DFT results

atomic Cl adsorbed on bare CoSi2(111), ending in a Si-Co-Si trilayer, areal density of adsorbates: 0.91 nm⁻² by vdW-DF2 → shortest bond from adsorbate Cl to surface Si 2.14 Å
WCl₆ on the bare p(2×2)-reconstructed Si(100) surface with buckled dimers, molecular adsorption, coverage 0.85 nm⁻² by r²SCAN+rVV10 (remark: partly dissociated, with a bond stretched by over 18%; at best metastable, as a reacted form is lower in r2SCAN+rVV10) → shortest bond from adsorbate Cl to surface Si 2.16 Å, largest change in W-Cl bond length on adsorption 0.474 Å
atomic Cl adsorbed on Si-terminated C54-TiSi2(111) precovered with 7.3 Cl per nm², cell cross-section 1.36 nm^2 by rev-vdW-DF2 (remark: the surface itself rearranges; an adsorbed state may be short-lived; the layer has a lower arrangement that the search missed; may include a further rebuilding of the surface) → shortest bond from adsorbate Cl to surface Si 2.09 Å
Cl₂/NiSi(010), clean surface, Pnma setting (b shortest), coverage 0.89 per nm², reacted: split into 2 × Cl (on Si), 1 Cl-Cl bond opened by RPBE (remark: the thin slab distorts; the surface is metastable, as it has a lower form) → shortest bond from adsorbate Cl to surface Si 2.12 Å